First-principles data

[r²SCAN+rVV10] a-Al2O3 with OH coverage of 7.2 nm⁻², N atom (bonded to 2 H and C, and to Al of the surface) of intact adsorbed MeNH2, areal coverage of 0.90 per square nanometer (remark: one small patch, and a learned potential made the glass; the surface is metastable, as it has a lower form): bonded N–H distance = 1.02 angstrom, bonded N–C distance = 1.48 angstrom, adsorbate–surface N–Al bond length = 2.03 angstrom, Δz above the uppermost heavy atom of the adsorbate-free surface = 0.0 angstrom
[r²SCAN+rVV10] a free-standing (110) film of 8 cation layers cut from monoclinic (P21/c) HfO2, with 3 NH3 taken up on each face per 38 Å² cell (remark: not checked against measurements; some molecules are loosely bound and turn easily; sensitive to the arrangement of H): magnitude of the vacuum-level step across the film = 0.01 eV, ΔIP vs. bare film (bulk VBM reference, mean of both surfaces) = -0.70 eV
[HSE06] 4H-SiC in P63mc, interstitial O, in its lowest form at each charge (remark: not checked against measurements): lowest eigenvalue of the elastic dipole tensor in charge state -2, with the Fermi level at the VBM (positive for lattice expansion) = 11.0 eV, elastic dipole P_mid (intermediate eigenvalue, positive for outward expansion of the crystal), charge -2, EF = VBM = 11.0 eV, maximum eigenvalue of the elastic dipole tensor Pij for q = -2 and EF = E_VBM (positive = expansive) = 21.8 eV
[BEEF-vdW on rev-vdW-DF2 geometries] clean Co(0001), ordered monolayer of the phosphonic acid C6H7O3P (R-PO(OH)2 → RPO3* + H2, R = phenyl), packing density 3.17 molecules/nm², 1 per supercell (remark: this kind of calculation missed its lab check; such changes were mostly too negative): coating-induced work function change = -1.43 eV
[harmonic transition-state theory on optB88-vdW//rev-vdW-DF2] Langmuir–Hinshelwood step Al(CH3CH(CH2)CH3)3* + TiI4* → Al(CH3CH(CH2)CH3)3I* + TiI3* on the Al-terminated Al3Ti(110) slab (remark: the same calculation in rev-vdW-DF2 missed its lab check on barriers): 200 °C forward rate constant per site at unit coverages, log10(k/s⁻¹) = 12.1, 300 °C forward rate constant per site at unit coverages, log10(k/s⁻¹) = 12.3, 400 °C forward rate constant per site at unit coverages, log10(k/s⁻¹) = 12.4, log10 of the backward rate constant in site⁻¹ s⁻¹ at 300 °C and unit coverages = 10.3
[r2SCAN] wurtzite GaN in No. 186, gallium-site potassium, N↑ − N↓ equivalent to 0 μB at q = +2 and 1 μB at q = +1 (remark: the spin is unsure; may be a broken-symmetry spin state; one charge would lose its carrier to a band; such energies were too low in their lab check): vertical PL energy, conduction band electron captured by the defect at q = +2 = 2.21 eV, E_opt (vertical), hole photoionization to the valence band from charge +2 = 0.16 eV
[r²SCAN+rVV10] Sn/Mo(110) (single adatom): shortest distance to an Mo atom at the most stable adsorption site = 2.73 angstrom, perpendicular height over the clean surface's highest atom, in the most favorable site = 2.18 angstrom, Bader charge in the ground-state adsorption site = -0.14 e, adatom local spin magnetic moment, magnitude, by Hirshfeld analysis at the energetically most favourable site = 0.00 μB
[HSE06] α-quartz SiO2 in No. 154, oxygen vacancy defect adjacent to silicon-site hafnium, N↑ − N↓ equivalent to 1 μB at q = +1 and 0 μB at q = 0 (remark: one charge is never the lowest (negative U); such values missed their lab check): relaxation energy in charge state +1, from the equilibrium geometry of charge state 0 = 1.43 eV, electron–phonon coupling strength (Huang–Rhys factor) in charge state +1, from the geometry of charge state 0 = 34, effective phonon energy ħΩ in charge state +1, along the +1/0 configuration coordinate = 35 meV, relaxation energy in charge state 0, from the equilibrium geometry of charge state +1 = 1.61 eV, electron–phonon coupling strength (Huang–Rhys factor) in charge state 0, from the geometry of charge state +1 = 32, effective phonon energy ħΩ in charge state 0, along the +1/0 configuration coordinate = 43 meV